First-principles data

crystal	symmetry	case	method	remark	result
Zr₄Co₃RuSi₄	P1̄, #2	-	SevenNet-l3i5 (machine-learned potential)	-	isotropic shear modulus μ (Hill approximation) 67.64 GPa; Hill-averaged Young's modulus 180.6 GPa; highest zone-center phonon frequency of the computed cell 388.7 cm-1; ΔH_mix relative to ZrCoSi (Cmcm) and ZrRuSi (Cmcm) -9.673 meV atom⁻¹; polycrystalline Poisson's ratio ν (Hill average) 0.335; longitudinal wave velocity of the polycrystalline aggregate 6.313 km/s
Pd₅AuIn₃	P6₃/mcm, #193	V_{Pd}⁰ (11-fold site), 36-atom supercell	DFT-HSE06	-	density of states N(E) averaged over approximately EF ± 0.4 eV 0.293 states/eV per atom
CrTi₂ZrN₄	R3m, #160	-	DFT-HSE06	-	density of states N(E) averaged over approximately EF ± 0.2 eV 0.223 states/eV per atom; spin polarisation in the vicinity of the Fermi level -19.50 %; largest atomic spin magnetic moment 2.411 Bohr magnetons
MgYIn	P31m, #157	Al_{Mg}, 1 of 9 replaced	DFT-HSE06	-	density of states N(E) averaged over approximately EF ± 0.4 eV 0.323 states/eV per atom
Rb₂SrSe₂O₈	R3̄m, #166	-	MACE-MPA-0 (machine-learned potential)	-	single-crystal elastic constant C44 16.24 GPa; polycrystalline Poisson's ratio ν (Hill average) 0.361; longitudinal wave velocity of the polycrystalline aggregate 3.304 km/s; aggregate shear-wave velocity VS 1.543 km/s; elastic-constant Debye temperature TD 200.1 K
Mg₃Au₁₂In	P4/mmm, #123	Li_{Au} (site 4 of 5), 1 of 24 replaced	DFT-r2SCAN	-	substitution energy E_sub -0.62 eV
Ta₂NbIn₂Se₆	R32, #155	(101̄1) surface plane, 5.1 Å thick	DFT-HSE06	doubtful: it includes the strain energy of another functional's geometry	E_surf 0.74 J/m2
HfPtNiZn	I-4m2	(100) surface, 7.9 Å film	DFT-PBEsol	-	density of states N(E) averaged over approximately EF ± 0.2 eV 0.691 states/eV per atom